PBEsol run on hexagonal ZnTe [P63mc], uniaxially strained by +2% along [11-20] finished: hole mass (harmonic mean over directions) = 0.232 m_e, energy relative to the unstrained cell = 1.977 meV/atom, uniaxial stress, positive in tension = 1.254 GPa; vs observed: unstrained ZnTe (phase not stated): hole mass 0.6 m_e (directional geometric average mass)
r2SCAN run on Cs3KAg2As2 [Pm], keeping the Cs3KAg2P2 lattice (remark: doubtful) finished: mean electron mass = 0.37 m_e